Computed values

clean (110) surface of tungsten, bis(ethylcyclopentadienyl)ruthenium adsorbed on a full inhibitor layer of acetylacetone (enol) (bound by Hacac → C5H7O2* + ½ H2; 2.7 per nm²), less one molecule per cell,, 1.48 nm² cell, gas at 10 Pa by transition-state theory on optB88-vdW//r2SCAN+rVV10 (remark: not checked against measurements; with estimated vibrations) => common logarithm of the fraction of sites occupied by the intact molecule at equilibrium at 250 °C, disregarding reactions -0.1
β-Si$_{3}$N$_{4}$(0001) slab carrying 6.0 OH and 6.0 NH surface groups per nm², tetrakis(dimethylamido)hafnium adsorbed on a full inhibitor layer of bis(dimethylamino)dimethylsilane (bound by SiMe2(NMe2)2 + H* → SiC4H12N* + C2H7N; 2.0 per nm²), less one molecule per cell,, 1.50 nm² cell, gas at 10 Pa by transition-state theory on HSE06-D3(BJ)//r2SCAN+rVV10 (remark: not checked against measurements; the slab has a lower form; with estimated vibrations) => common logarithm of the fraction of sites occupied by the intact molecule at equilibrium at 250 °C, disregarding reactions -4.4
bare TiN(100), ZrCl4 adsorbed on a full inhibitor layer of butanethiol (bound by BuSH → C4H9S* + ½ H2; 5.6 per nm²), less one molecule per cell,, 1.78 nm² cell, gas at 10 Pa by transition-state theory on rev-vdW-DF2//r2SCAN+rVV10 (remark: not checked against measurements; its electronic state is in doubt; the reference layer relaxed to a lower form; with estimated vibrations) => common logarithm of the fraction of sites occupied by the intact molecule at equilibrium at 250 °C, disregarding reactions -10.1
OH-terminated amorphous SiO$_{2}$ (4.1 OH nm⁻²), imidazole adsorbed, 1.45 nm² cell, gas at 10 Pa by transition-state theory on ωB97M-V//r2SCAN+rVV10 (remark: not checked against measurements; one patch of a glass that a learned potential made; the slab has a lower form) => common logarithm of the fraction of sites occupied by the intact molecule at equilibrium at 250 °C, disregarding reactions -1.2
clean (0001) surface of ruthenium, isopropoxodimethylaluminium adsorbed on a full inhibitor layer of bis(dimethylamino)dimethylsilane (bound by SiMe2(NMe2)2 → SiC6H17N2* + ½ H2; 1.9 per nm²), 1.57 nm² cell, gas at 10 Pa by transition-state theory on r2SCAN+rVV10 (remark: not checked against measurements; with estimated vibrations) => common logarithm of the fraction of sites occupied by the intact molecule at equilibrium at 250 °C, disregarding reactions -3.1
OH-terminated amorphous HfO$_{2}$ (6.7 OH nm⁻²), bis(ethylcyclopentadienyl)ruthenium adsorbed on a full inhibitor layer of butanethiol (bound by BuSH + OH* → C4H9S* + H2O; 3.3 per nm²), 1.19 nm² cell, gas at 10 Pa by transition-state theory on ωB97M-V//r2SCAN+rVV10 (remark: not checked against measurements; one patch of a glass that a learned potential made; with estimated vibrations) => common logarithm of the fraction of sites occupied by the intact molecule at equilibrium at 250 °C, disregarding reactions -5.9
OH-terminated amorphous Al$_{2}$O$_{3}$ (7.2 OH nm⁻²), tetrakis(dimethylamido)hafnium adsorbed on a full inhibitor layer of (dimethylamino)trimethylsilane (bound by SiMe3(NMe2) + H* → SiC3H9* + C2H7N; 2.7 per nm²), 1.11 nm² cell, gas at 10 Pa by transition-state theory on rev-vdW-DF2//r2SCAN+rVV10 (remark: not checked against measurements; one patch of a glass that a learned potential made; the slab has a lower form; with estimated vibrations) => common logarithm of the fraction of sites occupied by the intact molecule at equilibrium at 250 °C, disregarding reactions -9.5
clean (111) surface of copper, tricarbonyl(2,3-dimethylbutadiene)ruthenium adsorbed on a full inhibitor layer of acetic acid (bound by AcOH → C2H3O2* + ½ H2; 6.7 per nm²), 1.48 nm² cell, gas at 10 Pa by transition-state theory on r2SCAN+rVV10 (remark: not checked against measurements; with estimated vibrations) => common logarithm of the fraction of sites occupied by the intact molecule at equilibrium at 250 °C, disregarding reactions -11.2
model native oxide of Cu: Cu$_{2}$O(100), bridging OH coverage 5.6 per nm², H2O adsorbed on a full inhibitor layer of acetic acid (bound by AcOH + OH* → C2H3O2* + H2O; 5.6 per nm²), 1.43 nm² cell, gas at 10 Pa by transition-state theory on r2SCAN+rVV10 (remark: this method missed its lab check on layers' densities and losses; the reference surface relaxed to a lower form) => common logarithm of the fraction of sites occupied by the intact molecule at equilibrium at 250 °C, disregarding reactions -8.2
OH-terminated amorphous TiO$_{2}$ (4.1 OH nm⁻²), HfCl4 adsorbed on a full inhibitor layer of butylphosphonic acid (bound by BuPO3H2 + OH* → PC4H10O3* + H2O; 3.4 per nm²), 1.46 nm² cell, gas at 10 Pa by transition-state theory on r2SCAN+rVV10 (remark: not checked against measurements; one patch of a glass that a learned potential made; with estimated vibrations) => common logarithm of the fraction of sites occupied by the intact molecule at equilibrium at 250 °C, disregarding reactions 0.0
bare Pt(111), MoCl5 adsorbed on a full inhibitor layer of acetic acid (bound by AcOH → C2H3O2* + ½ H2; 7.2 per nm²), 1.67 nm² cell, gas at 10 Pa by transition-state theory on rev-vdW-DF2//r2SCAN+rVV10 (remark: not checked against measurements; each molecule is taken to wait as the bound ion; the adsorbed precursor is ionized, so this holds only at about one per cell; with estimated vibrations) => common logarithm of the fraction of sites occupied by the intact molecule at equilibrium at 400 °C, disregarding reactions -5.1
hydroxylated monoclinic ZrO$_{2}$($\bar{1}$11) with 4.5 bridging OH nm⁻², pyridine adsorbed, 1.33 nm² cell, gas at 10 Pa by transition-state theory on optB88-vdW//r2SCAN+rVV10 (remark: not checked against measurements; includes a rearrangement of the surface) => common logarithm of the fraction of sites occupied by the intact molecule at equilibrium at 250 °C, disregarding reactions -1.8
2×1-reconstructed Ge(100) with both atoms of each dimer terminated by one H apiece, Ge2H6 adsorbed, 1.28 nm² cell, gas at 10 Pa by transition-state theory on rev-vdW-DF2//r2SCAN+rVV10 (remark: not checked against measurements) => common logarithm of the fraction of sites occupied by the intact molecule at equilibrium at 250 °C, disregarding reactions -9.3
clean (110) surface of molybdenum, bis(tert-butylimido)bis(dimethylamido)molybdenum adsorbed on a full inhibitor layer of acetylacetone (enol) (bound by Hacac → C5H7O2* + ½ H2; 3.3 per nm²), 1.54 nm² cell, gas at 10 Pa by transition-state theory on r2SCAN+rVV10 (remark: not checked against measurements; with estimated vibrations) => common logarithm of the fraction of sites occupied by the intact molecule at equilibrium at 250 °C, disregarding reactions -9.1